First-principles data

- SrCu2O2 (space group I4_1/amd): r2SCAN meta-GGA high-frequency dielectric constant ε∞ (r2SCAN) 5.56
- RbGaF3 (space group P4/nmm): r2SCAN meta-GGA high-frequency dielectric constant ε∞ (r2SCAN) 2.53
- Rb3NbTeS3 (space group Pnma): r2SCAN meta-GGA high-frequency dielectric constant ε∞ (r2SCAN) 3.78
- ScAlO3 perovskite (space group Pnma): r2SCAN meta-GGA high-frequency dielectric constant ε∞ (r2SCAN) 4.11
- orthorhombic Y2W3O12 (space group Pbcn): r2SCAN meta-GGA high-frequency dielectric constant ε∞ (r2SCAN) 2.65
- OsTeSe (space group P213): r2SCAN meta-GGA high-frequency dielectric constant ε∞ (r2SCAN) 16.05
- ZnUO4 (space group P2/c): r2SCAN meta-GGA high-frequency dielectric constant ε∞ (r2SCAN) 5.89
- Sc2O2Te (space group P2_1/m): r2SCAN meta-GGA high-frequency dielectric constant ε∞ (r2SCAN) 7.15